DFT results

* Si(100)-(2×1), with one Cl on each dimer atom, recoil ejection of Cl from the surface, kick along the outward normal to the Cl atom, which has 1 Cl-Si bond to the surface and is outermost, 1.18 nm² cell at 0 K: r2SCAN (remark: this method missed its lab check on differences between elements' cohesive energies) single-point removal energy of neutral Cl with no geometry optimization 4.06 eV